First-principles data

[DFT (PBE)] Ba2O6SnTi (P4/mmm, tetragonal), -1% biaxial strain in the (001) plane: out-of-plane strain ε⊥ for the (001) orientation = 0.703 %
[DFT (PBEsol)] chalcopyrite copper gallium diselenide (I-42d, tetragonal), +0.8% biaxial strain in the (001) plane: out-of-plane strain ε⊥ for the (001) orientation = -0.983 %
[DFT (PBEsol)] ordered Ba0.5Sr0.5F2 (P4/nmm, tetragonal), +0.5% biaxial strain in the (001) plane: out-of-plane strain ε⊥ for the (001) orientation = -0.410 %
[DFT (PBE)] ordered Ni3Ge0.5Si0.5 (P4/mmm, tetragonal), -3% biaxial strain in the (001) plane: out-of-plane strain ε⊥ for the (001) orientation = 3.036 %
[DFT (PBE)] Al2IrPt (P4/mmm, tetragonal), +1% biaxial strain in the (001) plane: out-of-plane strain ε⊥ for the (001) orientation = -1.446 %
[DFT (PBE)] Gd2CuO4 (gadolinium cuprate) (I4/mmm, tetragonal), -3% biaxial strain in the (001) plane: out-of-plane strain ε⊥ for the (001) orientation = 1.632 %
[DFT (PBEsol)] ordered Hf0.5Ti0.5N (P4/mmm, tetragonal), +3% biaxial strain in the (001) plane: out-of-plane strain ε⊥ for the (001) orientation = -1.161 %
[DFT (PBE)] trirutile Cr2O6Te, +1.5% biaxial strain in the (001) plane (remark: not the ground state): out-of-plane strain ε⊥ for the (001) orientation = -0.850 %
[r2SCAN meta-GGA] LaPbAlTiO6 (P42/mmc), -3% biaxial strain in the (001) plane: out-of-plane strain ε⊥ for the (001) orientation = 2.706 %
[DFT (PBEsol)] CuFeSe2 (copper iron selenide) (P-42m, tetragonal), +3% biaxial strain in the (001) plane: out-of-plane strain ε⊥ for the (001) orientation = -2.395 %
[rev-vdW-DF2] PbSnO2 (P4mm), +3.6% biaxial strain in the (001) plane: out-of-plane strain ε⊥ for the (001) orientation = -4.291 %
[DFT (PBE)] CGePbSn (P-4m2, tetragonal), -1.6% biaxial strain in the (001) plane: out-of-plane strain ε⊥ for the (001) orientation = 2.003 %
[DFT (PBEsol)] CoNiSi4 (P4/mmm), -1% biaxial strain in the (001) plane: out-of-plane strain ε⊥ for the (001) orientation = 1.137 %
[DFT (PBEsol)] alpha-LiFeO2-type lithium indium oxide, +1.2% biaxial strain in the (001) plane: out-of-plane strain ε⊥ for the (001) orientation = -1.757 %
[r2SCAN meta-GGA] ordered Cd0.2Mg0.8O (I-4m2, tetragonal), +0.8% biaxial strain in the (001) plane: out-of-plane strain ε⊥ for the (001) orientation = -1.266 %
[DFT (PBEsol)] ordered Hf0.5Zr0.5N (P4mm, tetragonal), -2% biaxial strain in the (001) plane: out-of-plane strain ε⊥ for the (001) orientation = 0.698 %
[DFT (PBEsol)] ordered Si0.25Ge0.75 (P-4m2, tetragonal), -3% biaxial strain in the (001) plane: out-of-plane strain ε⊥ for the (001) orientation = 2.276 %
[DFT (PBEsol)] In2AsP (P-4m2), +2.4% biaxial strain in the (001) plane: out-of-plane strain ε⊥ for the (001) orientation = -2.709 %
[DFT (PBEsol)] ordered SrHf0.5Ti0.5O3 (P4/mmm, tetragonal), -1.5% biaxial strain in the (001) plane: out-of-plane strain ε⊥ for the (001) orientation = 0.770 %
[DFT (PBEsol)] AlVSe4 (I-4), +1.2% biaxial strain in the (001) plane: out-of-plane strain ε⊥ for the (001) orientation = -0.948 %
[DFT (PBE)] MnNi3Pt3Ru (P4mm, tetragonal), +2% biaxial strain in the (001) plane: out-of-plane strain ε⊥ for the (001) orientation = -2.479 %
[DFT (PBEsol)] ordered In0.5Al0.5P (P-4m2, tetragonal), +2% biaxial strain in the (001) plane: out-of-plane strain ε⊥ for the (001) orientation = -2.272 %
[DFT (PBE)] C2TaZr (P4/mmm, tetragonal), -1.6% biaxial strain in the (001) plane: out-of-plane strain ε⊥ for the (001) orientation = 0.651 %
[DFT (PBE)] O6RuSr2Ti (I4/m, tetragonal), +1% biaxial strain in the (001) plane: out-of-plane strain ε⊥ for the (001) orientation = -0.689 %